rhombohedral Ta2Nb3Ge (R-3m); MACE-MPA-0 (machine-learned potential); C44: 82.47 GPa; isotropic Poisson ratio (VRH): 0.339; speed of sound (longitudinal, polycrystalline): 5.285 km/s; transverse sound velocity vt of the polycrystalline aggregate: 2.607 km/s; Debye temperature ΘD from the average sound velocity: 332.2 K
trigonal CsTlSnF6 (P312); PET-MAD-S 1.6 (machine-learned potential); C44: 8.22 GPa; isotropic Poisson ratio (VRH): 0.351; speed of sound (longitudinal, polycrystalline): 2.308 km/s; transverse sound velocity vt of the polycrystalline aggregate: 1.107 km/s; Debye temperature ΘD from the average sound velocity: 129.6 K
trigonal Rb2KAlF6 (P-3m1); SevenNet-l3i5 (machine-learned potential); C44: 5.40 GPa; isotropic Poisson ratio (VRH): 0.198; speed of sound (longitudinal, polycrystalline): 2.957 km/s; transverse sound velocity vt of the polycrystalline aggregate: 1.815 km/s; Debye temperature ΘD from the average sound velocity: 211.4 K
trigonal PbGe6Si (P3m1); PET-MAD-S 1.6 (machine-learned potential); C44: 27.75 GPa; isotropic Poisson ratio (VRH): 0.264; speed of sound (longitudinal, polycrystalline): 4.216 km/s; transverse sound velocity vt of the polycrystalline aggregate: 2.389 km/s; Debye temperature ΘD from the average sound velocity: 271.4 K
tetragonal Ag2CuPbTe4 (I-42m); SevenNet-l3i5 (machine-learned potential); C44: 10.61 GPa; isotropic Poisson ratio (VRH): 0.404; speed of sound (longitudinal, polycrystalline): 2.502 km/s; transverse sound velocity vt of the polycrystalline aggregate: 1.005 km/s; Debye temperature ΘD from the average sound velocity: 105.7 K
tetragonal TaAgAl2 (P4/mmm); PET-OMat-S (machine-learned potential); C44: 23.28 GPa; isotropic Poisson ratio (VRH): 0.386; speed of sound (longitudinal, polycrystalline): 4.293 km/s; transverse sound velocity vt of the polycrystalline aggregate: 1.847 km/s; Debye temperature ΘD from the average sound velocity: 242.7 K
KGeSb (P63mc); MACE-MPA-0 (machine-learned potential); C44: 14.47 GPa; isotropic Poisson ratio (VRH): 0.275; speed of sound (longitudinal, polycrystalline): 3.653 km/s; transverse sound velocity vt of the polycrystalline aggregate: 2.037 km/s; Debye temperature ΘD from the average sound velocity: 212.4 K
RbNa2LaI6 (R3); SevenNet-l3i5+D3(BJ) (machine-learned potential); C44: 4.03 GPa; isotropic Poisson ratio (VRH): 0.384; speed of sound (longitudinal, polycrystalline): 2.113 km/s; transverse sound velocity vt of the polycrystalline aggregate: 0.916 km/s; Debye temperature ΘD from the average sound velocity: 88.34 K
trigonal Ti2SnPtS8 (P3m1); rVV10; C44: 11.56 GPa; isotropic Poisson ratio (VRH): 0.255
rhombohedral RbK2YI6 (R-3); PET-OMat-S (machine-learned potential); C44: 7.91 GPa; maximum zone-centre phonon frequency ω_max of the modelled cell: 149.2 1/cm; E_mix (ref. Rb3YI6 and K3YI6, both R-3): 1.303 meV/atom; isotropic Poisson ratio (VRH): 0.279; speed of sound (longitudinal, polycrystalline): 2.229 km/s; transverse sound velocity vt of the polycrystalline aggregate: 1.234 km/s
rhombohedral MgHgO2 (R-3m); SevenNet-0 (machine-learned potential); C44: 2.19 GPa; isotropic Poisson ratio (VRH): 0.383
Cs4SnPb3Sb4 (P3m1); PET-MAD-S 1.6 (machine-learned potential); C44: 14.47 GPa; maximum zone-centre phonon frequency ω_max of the modelled cell: 145.2 1/cm; E_mix (ref. CsSnSb and CsPbSb, both P3m1): 0.807 meV/atom; isotropic Poisson ratio (VRH): 0.268; speed of sound (longitudinal, polycrystalline): 2.476 km/s; transverse sound velocity vt of the polycrystalline aggregate: 1.394 km/s
Cd2HgZnSe4 (P-4m2); PET-OMAD-S (machine-learned potential); C44: 24.64 GPa; isotropic Poisson ratio (VRH): 0.355; speed of sound (longitudinal, polycrystalline): 3.490 km/s; transverse sound velocity vt of the polycrystalline aggregate: 1.655 km/s; Debye temperature ΘD from the average sound velocity: 185.3 K
tetragonal Pt2AgCu5 (P4/mmm); EAM (force field); C44: 72.46 GPa; isotropic Poisson ratio (VRH): 0.366; speed of sound (longitudinal, polycrystalline): 3.763 km/s; transverse sound velocity vt of the polycrystalline aggregate: 1.730 km/s; Debye temperature ΘD from the average sound velocity: 248.4 K
LiAgZnIn (F-43m); HSE12; C44: 52.37 GPa; isotropic Poisson ratio (VRH): 0.347
tetragonal BaTiN2 (I-42d); PET-MAD-S 1.6 (machine-learned potential); C44: 24.24 GPa; isotropic Poisson ratio (VRH): 0.376; speed of sound (longitudinal, polycrystalline): 5.134 km/s; transverse sound velocity vt of the polycrystalline aggregate: 2.292 km/s; Debye temperature ΘD from the average sound velocity: 299.6 K
tetragonal Ba2Pb2P2O (I4/mmm); HSE; C44: 21.64 GPa; isotropic Poisson ratio (VRH): 0.261; speed of sound (longitudinal, polycrystalline): 3.690 km/s; transverse sound velocity vt of the polycrystalline aggregate: 2.099 km/s; Debye temperature ΘD from the average sound velocity: 228.7 K
cubic La2AuCu (Fm-3m); BEEF-vdW; C44: 20.43 GPa; isotropic Poisson ratio (VRH): 0.355; speed of sound (longitudinal, polycrystalline): 3.115 km/s; transverse sound velocity vt of the polycrystalline aggregate: 1.478 km/s; Debye temperature ΘD from the average sound velocity: 165.8 K
tetragonal NbRh2Zn (P4/mmm); PET-MAD-S 1.6 (machine-learned potential); C44: 91.23 GPa; isotropic Poisson ratio (VRH): 0.356; speed of sound (longitudinal, polycrystalline): 5.186 km/s; transverse sound velocity vt of the polycrystalline aggregate: 2.450 km/s; Debye temperature ΘD from the average sound velocity: 335.9 K
tetragonal Mo3W2Al (P4/mmm); PET-OMat-S (machine-learned potential); C44: 83.67 GPa; isotropic Poisson ratio (VRH): 0.332; speed of sound (longitudinal, polycrystalline): 5.310 km/s; transverse sound velocity vt of the polycrystalline aggregate: 2.664 km/s; Debye temperature ΘD from the average sound velocity: 354.9 K
HfZr3S3Se5 (P3m1); MACE-MPA-0+D3(BJ) (machine-learned potential); C44: 8.99 GPa; isotropic Poisson ratio (VRH): 0.241
rhombohedral Cs3WO3F3 (R3); PET-OMat-S (machine-learned potential); C44: 12.29 GPa; maximum zone-centre phonon frequency ω_max of the modelled cell: 847.8 1/cm; isotropic Poisson ratio (VRH): 0.340; speed of sound (longitudinal, polycrystalline): 2.842 km/s; transverse sound velocity vt of the polycrystalline aggregate: 1.399 km/s; Debye temperature ΘD from the average sound velocity: 165.0 K
tetragonal Ga5As4Sb (I-4); PET-OMat-S (machine-learned potential); C44: 46.77 GPa; isotropic Poisson ratio (VRH): 0.228; Vickers hardness predicted by an empirical model: 5.555 GPa; speed of sound (longitudinal, polycrystalline): 4.516 km/s; transverse sound velocity vt of the polycrystalline aggregate: 2.680 km/s; Debye temperature ΘD from the average sound velocity: 302.3 K
tetragonal MgMnSn (P4/nmm); PET-OMat-S (machine-learned potential); C44: 8.64 GPa; isotropic Poisson ratio (VRH): 0.291; speed of sound (longitudinal, polycrystalline): 3.386 km/s; transverse sound velocity vt of the polycrystalline aggregate: 1.838 km/s; Debye temperature ΘD from the average sound velocity: 224.6 K